When rhombohedral Ti5Al2C3 (0001) grown on tetragonal Pt2Si (101) is calculated with r2SCAN+rVV10, the work of separation is 4.36 J/m², the shortest distance across is 2.44 Å and the contact potential is -0.21 eV.